First-principles data

At the HSE06 ΔSCF on r²SCAN+rVV10 geometries level, a C atom (in a molecule with no bond to the surface; bonded to 2 H, C and P) of intact adsorbed BuPO3H2 on trimethylsilylated α-cristobalite SiO2(101) (2.4 OSiMe3/nm², 2.4 OH/nm²) (at a coverage of 0.61/nm²) (remark: its lab check passed, but had no case like this; one of several forms of this termination) shows a BE(C 1s) relative to E_vac of the surface prior to adsorption (single-line experimental calibration) of 290.02 eV.